Crystal  Space group  System  Method  Remark  Result
aluminum vacancy on the Al/Ni-terminated (110) face of NiAl in the CsCl structure  -  without surface reconstruction  RPBE + transition-state theory with r²SCAN vibrations  the same calculation in r2SCAN missed its lab check on pure metals' adatoms  decimal logarithm of the defect diffusivity in cm²/s for surface migration across [001] at 300 °C -15.6; log10 of the surface diffusion coefficient for mass transport times layer thickness, δD_s in cm³/s, at 100 °C across [001] for the stoichiometric crystal -49.8; log10 of the surface diffusion coefficient for mass transport times layer thickness, δD_s in cm³/s, at 300 °C across [001] for the stoichiometric crystal -35.6; log10 of the surface diffusion coefficient for mass transport times layer thickness, δD_s in cm³/s, at 400 °C across [001] for the stoichiometric crystal -31.6
the Y adatom on Al/Y-terminated D019 Al3Y(0001)  -  ideal cut  PBEsol + transition-state theory with r²SCAN vibrations  the same calculation in r2SCAN missed its lab check on pure metals' adatoms; this ideal face wouldn't be stable in equilibrium  log10 of the defect diffusivity in cm²/s at 300 °C -14.7; log₁₀ δD (surface mass transport, cm³/s, 100 °C, stoichiometric) -37.6; log₁₀ δD (surface mass transport, cm³/s, 300 °C, stoichiometric) -27.4; log₁₀ δD (surface mass transport, cm³/s, 400 °C, stoichiometric) -24.6
iridium monosilicide  Pnma  Si_Ir-V_Ir pair  RPBE + transition-state theory with r²SCAN vibrations  the same calculation in r2SCAN missed its lab check on diffusion in compounds; the perfect crystal would probably distort at 0 K; a lower path may exist; the crystal distorts easily, so it may depend on the cell  base-10 logarithm of the b-axis defect diffusivity in cm²/s at 300 °C -23.1
adsorbed Si atom on Lu-terminated LuSi(010) (CrB type)  -  unreconstructed, termination with the lowest surface energy  r²SCAN + transition-state theory with r²SCAN vibrations  this method missed its lab check on pure metals' adatoms; this ideal face wouldn't be stable in equilibrium  decimal logarithm of the defect diffusivity in cm²/s for surface migration across [001] at 300 °C -20.7
AlAu  P2_1/m  point defect V_Al, β = 92°  RPBE + transition-state theory with r²SCAN vibrations  the same calculation in r2SCAN missed its lab check on diffusion in compounds  base-10 logarithm of the b-axis defect diffusivity in cm²/s at 300 °C -7.3
titanium trialuminide  I4/mmm  point defect Al_i, tetragonal D0_22-ordered, space group I4/mmm (No. 139)  PBEsol + transition-state theory with r²SCAN vibrations  the same calculation in r2SCAN missed its lab check on diffusion in compounds  log10 of the defect diffusion coefficient along the c axis in cm²/s at 300 °C -14.3
Al3Ni  Pnma  Ni_Al-V_Al pair  RPBE + transition-state theory with r²SCAN vibrations  the same calculation in r2SCAN missed its lab check on diffusion in compounds; its lowest form is Ni vacancy plus 2 × Ni on Al's site; a lower path may exist  base-10 logarithm of the b-axis defect diffusivity in cm²/s at 300 °C -10.9
Ni5Al3  Cmmm  Ni-Al divacancy, with the a axis shorter than b  r²SCAN + transition-state theory with r²SCAN vibrations  this method missed its lab check on diffusion in compounds; a lower path may exist  log₁₀ of the defect's own diffusivity parallel to a (cm²/s, not multiplied by defect concentration) at 300 °C -15.2